Computed values

crystal & symmetry & method & result \\
\hline
TiMnGeO5 & P-1, triclinic & a learned potential, harmonic, on a structure that the potential relaxed and DFT didn't & lowest Γ-point optical phonon frequency from a machine-learned potential (negative if imaginary) -193 1/cm; highest Γ-point phonon frequency without LO-TO splitting (machine-learning potential) 917 1/cm; lowest phonon frequency at cell-doubling wavevectors from a machine-learning potential (negative if imaginary) -189 1/cm; most negative phonon frequency (MLIP, 0 if no imaginary modes) -193 1/cm; maximum phonon frequency (machine-learning potential) 949 1/cm \\
Sr2NaC6S2 & P3m1, trigonal & a learned potential, harmonic, on a structure that the potential relaxed and DFT didn't & lowest Γ-point optical phonon frequency from a machine-learned potential (negative if imaginary) 53 1/cm; highest Γ-point phonon frequency without LO-TO splitting (machine-learning potential) 1435 1/cm; lowest phonon frequency at cell-doubling wavevectors from a machine-learning potential (negative if imaginary) 16 1/cm; most negative phonon frequency (MLIP, 0 if no imaginary modes) 0 1/cm; maximum phonon frequency (machine-learning potential) 1505 1/cm; ⟨ωph⟩ (ML potential) 548 1/cm \\